Compound	Symmetry	Case	Theory	Remark	Result
Ca$_7$MnIr$_2$O$_{12}$	No. 155	-	PBE+U	-	ΔH$_f$ -2.63 eV atom⁻¹
Ge$_3$Sn$_3$N$_8$	No. 6	+2% [001] uniaxial strain, lateral dimensions fixed	GGA-PBE	-	conduction-band effective mass 0.12 m_0
Zn$_6$SnO$_8$	No. 225	-	r2SCAN meta-GGA	-	conduction-band effective mass 0.23 m_0
NiAgCu2	P2	+4.5% biaxial strain in the (001) plane	GGA-PBEsol	-	cell length a 4.653 Å; length of lattice vector b 5.518 Å; unit-cell edge length c 4.357 Å; density 9.279 g/cm³; average nearest-neighbor distance 2.567 Å; shortest Cu–neighbor distance in the first coordination shell 2.546 Å
K$_2$TaVO$_6$	No. 225	-	GGA-PBEsol	-	density 5.769 g/cm³; average nearest-neighbor distance 2.070 Å; cell length a 7.761 Å; ⟨d⟩ from the V site to its 6 NNs 1.888 Å
W$_2$MoO$_9$	No. 65	+3% axial strain in the [001] direction	HSE06@PBE	-	calculated E$_{gap}$ 1.81 eV
MgLu$_2$O$_4$	No. 139	under an applied pressure of 6 GPa	DFT-LDA	-	calculated E$_{gap}$ 3.41 eV
hafnium monocarbide	No. 194	-	DFT-LDA	-	near-Fermi-level density of states (DOS, window half-width ≈ 0.2 eV) 0.233 states/eV per atom
ScTaN$_2$	No. 194	-	rev-vdW-DF2	-	near-Fermi-level density of states (DOS, window half-width ≈ 0.2 eV) 0.016 states/eV per atom
rock-salt TiN	Fm-3m	-1.5% biaxial strain in the (001) plane	revPBE	-	near-Fermi-level density of states (DOS, window half-width ≈ 0.2 eV) 0.421 states/eV per atom; Fermi-surface average of v$_F$ 7.055 10⁵ m/s; E(ε) − E(0) 9.048 meV atom⁻¹; ⟨σ$_∥$⟩ (tension positive) -10.42 GPa
MnCdPI	No. 156	-	GGA-PBE	-	calculated E$_{gap}$ 0.00 eV
NbW3S5Se3	Pm	+0.75% biaxial strain in the (001) plane	PBE+D3(BJ)	doubtful	near-Fermi-level density of states (DOS, window half-width ≈ 0.4 eV) 0.260 states/eV per atom
LaYAl$_2$O$_6$	No. 164	-	optB88-vdW	-	hole effective mass m$_h$* harmonically averaged over directions 1.681 m_0
Mg3CdZn2Se6	P3m1	-	GGA-PBEsol	-	hole effective mass m$_h$* harmonically averaged over directions 0.427 m_0
strontium cobalt tungstate	No. 87	-	rSCAN	doubtful	near-Fermi-level density of states (DOS, window half-width ≈ 0.2 eV) 0.126 states/eV per atom; spin polarisation near the Fermi level -99.99 %
RbK5Cr2O7	Pc	-	PBE+U	-	cell length a 6.645 Å; length of lattice vector b 9.365 Å; unit-cell edge length c 11.32 Å; β angle of the conventional unit cell 123.1 °